Calculated properties

[DFT (PBEsol)] Ruddlesden-Popper Sr5Ti4O13 with 1 Ba for Sr in 2 formula units, stress-free, space group P1, the ideal Ruddlesden-Popper cell's axes a ≤ b, single domain at 0 K and fixed strain (remark: the same calculation in r2SCAN+rVV10 missed its lab check; a very soft mode makes the permittivity uncertain along one axis; functionals disagree over twofold along one direction; functionals disagree on whether it's polar; the cell is polar, so this may be a frozen ferroelectric's response): lowest principal static permittivity = 52.6, middle principal static permittivity = 340, highest principal static permittivity = 590
[HSE06 on r2SCAN geometries] amorphous multicomponent oxide with In, Ga and Zn cations in a mole ratio of 2:1:3, Zn atom (bonded to 4 O; 2.49 Å from the defect) at interstitial H (charge +1; as a hydroxyl; nearest metals Zn at 2.2 Å, Zn at 2.4 Å, Zn at 2.4 Å, Zn at 2.5 Å and Zn at 3.2 Å) (remark: such values missed their lab check; a learned potential made the glass; includes a lasting rearrangement of the glass): quadrupole coupling C_Q of ⁶⁷Zn = -19.1 MHz
[r2SCAN+rVV10] hydroxylated ZrO₂(001) of the monoclinic phase, with 7.5 bridging OH groups per nm², reaction O-H* + TaCl5 → O-TaCl4* + HCl (first ligand exchange), 1.07 nm² surface cell (remark: not checked against measurements): adsorption energy before reaction (negative if bound) = -2.30 eV, reaction energy (from the separated reactants to the separated products) = -0.83 eV, reaction energy (from the separated reactants to the separated products, at the best site found) = -1.98 eV, reaction energy (from the separated reactants to the adsorbed products, before desorption) = -1.22 eV, desorption energy of the gaseous product = 0.39 eV
[hybrid DFT (HSE06)] bixbyite In₂O₃, N-H pair (N_{O}–Hᵢ), M_tot = 0 μ_B at q = +2, M_tot = 1 μ_B at q = +1, metastable state at q = +2 (remark: one charge is never the lowest (negative U); a lower electronic state was found; one vibration describes it poorly; such values missed their lab check): Huang Rhys factor (charge +2, from the geometry of charge +1) = 34, effective phonon energy (charge +2, along the +2/+1 configuration coordinate) = 60 meV, effective phonon energy (charge +1, along the +2/+1 configuration coordinate) = 37 meV
[binary-encounter-Bethe (BEB) theory on G0W0 levels//ωB97X-D3(BJ)] gaseous AlH2(SiH3), name: dihydrido(silyl)aluminium (remark: not checked against measurements): total electron-impact ionization cross section at 100 eV = 8.20 Å², total electron-impact ionization cross section at 200 eV = 5.88 Å², total electron-impact ionization cross section at 500 eV = 3.19 Å², total electron-impact ionization cross section at 1000 eV = 1.87 Å²
[HISS] V_O near the a-La₂O₃/a-SiO₂ interface, in a-La₂O₃ 4.9 Å from interface 2, at a site bound to 4 La, Fermi energy at the a-La₂O₃ valence-band edge, against the isolated O₂ molecule (remark: one site in one model; not checked against measurements): formation energy (charge +1) = 2.00 eV, formation energy (charge 0) = 6.81 eV
[r2SCAN-D4/SMD//B3LYP-D4 with no outer waters] aqueous conversion of [Mg(C6H6O7)(H2O)3] (octahedral, singlet, ligand bound by 1 alcohol OH and 2 carboxyl O, protonated at carboxyl O and coordinated alcohol O) to [Mg(C6H6O7)(H2O)5] (octahedral, singlet, ligand bound by 1 carboxyl O, protonated at alcohol O and carboxyl O), balanced by liquid water; ligand, in any protonation state: citrate (remark: not checked against measurements): standard Gibbs energy change at 25 °C = 22.1 kJ/mol
[HISS] an O vacancy in amorphous In-Zn oxide (In:Zn = 1:2), 156-atom sample no. 2 (remark: a learned potential made the glass; not checked against measurements; corrected for the glass's own relaxation): transition level below conduction band (+2/0, between each charge's most stable site) = -0.11 eV